Simulation summary

an O monovacancy close to the am-SiO<sub>2</sub>/beta-Ga<sub>2</sub>O<sub>3</sub>(010) heterointerface (a-SiO<sub>2</sub> side, 4.3 Å from interface 1, site with 2 Si nearest neighbors) was studied in HISS (remark: one site in one model; shallow levels aren't counted; a nearby site is lower; a lower state of another sort isn't counted), where its stable charge with the Fermi level at the VBM of β-Ga2O3 equals 2 e and its stable charge with the Fermi level at the CBM of β-Ga2O3 equals 0.00 e.